We ran HSE06 on VSi (No. 198) and found that its volume is 12.9 Å³/atom.